Calculations on an In atom (neighbours O at 2.07, 2.09, 2.13, 2.14 and 2.24 Å; nearest metal In at 3.01 Å; 5.65 Å from the defect) at an O vacancy (charge +1; the missing O was bonded to 3 In; nearest metals In at 1.9 Å, In at 2.0 Å, In at 2.6 Å, Ga at 2.9 Å and In at 3.1 Å) in a-InGaZnO4 (low density, 5.53 g/cc) with r2SCAN (remark: not checked against measurements; a learned potential made the glass; this method's Ga and In couplings were 30 to 70% too small in two measured radicals; the isotropic part lacks core polarization; this form is never the stable one in HSE06) yield an isotropic ¹¹⁵In hyperfine coupling of 26.3 MHz, a principal ¹¹⁵In hyperfine value (smallest in size) of 25.0 MHz, a principal ¹¹⁵In hyperfine value (middle in size) of 25.5 MHz and a principal ¹¹⁵In hyperfine value (largest in size) of 28.3 MHz.